Computed values

Compound & Functional & Remark & ΔE_sub of N relative to the most stable N state there [eV] & Excess energy of N on an interstitial site over the most favorable N configuration there [eV] \\
\hline
N diffusion along the Σ5(210)[001] STGB in fcc Ir & RPBE & the same calculation in r2SCAN missed its lab check & 0.35 & 0.00 \\